* LaPdGa [P-6m2], In replacing Ga (In(Ga)), 1-in-12 replacement: HSE06 density of states within about 0.4 eV of the Fermi energy 0.614 states/eV per atom
* MgZn5S3Se3 [Cm], neutral S vacancy (next to 4 Zn), 36-atom cell, from the pure elements: PBEsol E_form 3.79 eV
* Hf2TiTe6 [P-31m]: HSE06+D3(BJ) density of states within about 0.4 eV of the Fermi energy 0.228 states/eV per atom
* Cd2HgS2Te [I-4m2], (100) surface, 8.6 Å film: vdW-DF3-opt1 computed lowest direct bandgap 0.768 eV